Computed values

- AuAl (P21/m, no. 11), carbon-vacancy pair (C_i–Va_Al), aluminum vacancy on the 2e site, nearest neighbour Au at 2.59 Å, β = 92°: RPBE (remark: not checked against measurements; a lower pair with a displaced host atom isn't counted; may depend on the cell's size; only metastable, as the same atoms are lower as a pair) formation energy relative to that of C's most stable site (extreme Au-rich limit, where a native defect costs no energy) 0.76 eV, formation energy relative to that of C's most stable site (extreme Al-rich limit, where a native defect costs no energy) 2.49 eV, formation energy relative to that of C's most stable site (chemical potentials midway between their two extremes) 1.63 eV